First-principles data

Crystal, Symmetry, Case, Method, Remark, Result
Zn2Sn2BiAsSb2, P1, -, HSE06, doubtful: it includes the strain energy of another functional's geometry, "energy of mixing ΔE_mix (reference states: ZnSnAsSb and ZnSnBiSb, both in space group Cc) 8.667 meV/atom"
SrMg2Ag4, I4/mmm, "(100) surface, 14.3 Å film", BLYP, -, DOS within ~0.2 eV of E_F 0.445 states/eV per atom
C1 Mo1 Ti1, #160, -, MS-PBEl, -, DOS within ~0.4 eV of E_F 0.700 states/eV per atom
Br6 Pt1 Ra1, #166, -, HSE06, -, volume 34.1 A^3/atom